First-principles data

α-cristobalite SiO2(101) with 4.9 NH2 per nm², band of the antisymmetric N-H stretch of weakly hydrogen-bonded NH2 bonded to Si (2 modes per cell) at the reacting site after the step N-H* + HfCl4 → N-HfCl3* + HCl, 1.6 nm² cell; rev-vdW-DF2 (remark: one of several forms of this termination; the product may have lower forms); average length of the stretching bonds 1.022 Å